DFT results

Cleavage fracture on a (001) plane decorated with Ir_Mo substitutional defects in MoSi2 (I4/mmm) (C11b structure, 2.44 Ir per nm² or 1 per 4 primitive cells of the plane, charge-neutral cell, cleaved between atomic planes 1.33 Å apart, Si-terminated on both sides) was studied in r²SCAN (remark: not checked against measurements), where its change in unrelaxed cleavage energy per Ir atom with respect to the pristine crystal equals -1.30 eV, its σ_max of the rigid traction–separation curve equals 33.2 GPa and its relative change in peak traction with respect to the pure crystal equals -6.0 %.